We ran r2SCAN+rVV10 on antipolar orthorhombic (Pbca) HfO2 with La on 6.25% of the cation sites and Nb on 6.25% of the cation sites (clamped to the polar phase's (001) plane at 0% biaxial strain, in its own lowest orientation, one quasi-random Hf28La2Nb2O64 cell) and found that its average AIM (Bader) charge of La is 2.15 e, its average AIM (Bader) charge of Hf is 2.73 e, its average AIM (Bader) charge of Nb is 2.88 e and its average AIM (Bader) charge of O is -1.35 e.